{"formula": "La₃Gd₅O₁₂", "sg": "I2₁2₁2₁", "xc": "r2SCAN and HSE06", "remark": "signs depend on the cell's orientation", "piezoelectric stress constant (e14) [C m⁻²]": -0.02, "piezoelectric stress constant (e25) [C m⁻²]": 0.00, "piezoelectric stress constant (e36) [C m⁻²]": -0.02}
{"formula": "SrAl₂Te₄", "sg": "P4/nbm", "case": "for T = 300 K", "xc": "r2SCAN+rVV10", "Λ_median of heat-carrying phonons [nm]": 24, "median group velocity of heat-carrying phonons [km s⁻¹]": 1.8, "median lifetime of heat-carrying phonons [ps]": 14}
{"formula": "SrHgAs₂O₇", "sg": "P1̄", "xc": "r²SCAN", "remark": "without LO-TO splitting", "maximum zone-center phonon frequency (no LO-TO splitting) [cm-1]": 898}
{"formula": "Nb₃Si₂", "sg": "P4/mbm", "case": "for T = 600 K", "xc": "r²SCAN", "frequency ω at which the normalized cumulative κ_L reaches 50% [cm-1]": 100, "frequency ω at which the normalized cumulative κ_L reaches 90% [cm-1]": 167}
{"formula": "CuAuF₆", "sg": "P2₁/c", "xc": "r²SCAN", "specific heat c_v at 298 K [kJ/(kg K)]": 0.458}
{"formula": "SrCo2(AsO4)2", "sg": "R-3", "xc": "r2SCAN+U", "rms atomic displacement of strontium per Cartesian direction at 0 K [angstrom]": 0.053, "rms atomic displacement of cobalt per Cartesian direction at 0 K [angstrom]": 0.041, "rms atomic displacement of arsenic per Cartesian direction at 0 K [angstrom]": 0.035, "rms atomic displacement of oxygen per Cartesian direction at 0 K [angstrom]": 0.060}
{"formula": "Sr₂CoN₂", "sg": "I4/mmm", "case": "for T = 600 K", "xc": "r²SCAN", "100 × F_cubic/F_harmonic at classical thermal displacements": 27, "percentage share of four-phonon interactions in the scattering of heat-conducting phonons": 17, "percentage of κ_lat carried by phonon coherences": 7}
{"formula": "MgHg₂Se₂S", "sg": "Cmc2₁", "xc": "r2SCAN+rVV10", "atomic volume [Å³ per atom]": 27}